Computed values

1. gallium niobium sulfide (GaNb4S8) (F-43m): vdW-DF2 Nb spin moment 0.00 μ_B
2. A15 triniobium aluminide (Pm-3n): r2SCAN+D4 Nb spin moment 0.00 μ_B